Simulation summary

Formula & Symmetry & Theory & Optical absorption per unit volume of a small spherical particle in water between 400 and 700 nm [μm²/μm³] & Optical absorption per unit volume of a small spherical particle in water between 700 and 1350 nm [μm²/μm³] \\
\hline
CeSi2 & I41/amd & DFT-r2SCAN & 15 & 5.5 \\
Ni$_{3}$Pt$_{4}$Sb & I4/mmm, tetragonal & DFT-r2SCAN & 13 & 4.0 \\
ScRh$_{6}$Sn$_{4}$ & P$\bar{6}$m2, hexagonal & DFT-r2SCAN & 17 & 4.8 \\
BaAuSn & Imm2, orthorhombic & DFT-r2SCAN & 15 & 4.4 \\
Ca6MgNi & R-3m & DFT-r2SCAN & 64 & 4.6 \\
Sc$_{6}$Ru$_{5}$Si & Cmmm, orthorhombic & DFT-r2SCAN & 14 & 6.8 \\
Pd5AlP & P4/mmm & DFT-r2SCAN & 15 & 3.1 \\
BiRhTe & P2$_{1}$/c, monoclinic & DFT-r2SCAN & 10 & 3.0 \\